Simulation summary

* Zn3PCl3 [Pm, #6]: r2SCAN+rVV10 mean Bader charge (Zn) 0.91 e, mean Bader charge (P) -0.87 e, mean Bader charge (Cl) -0.63 e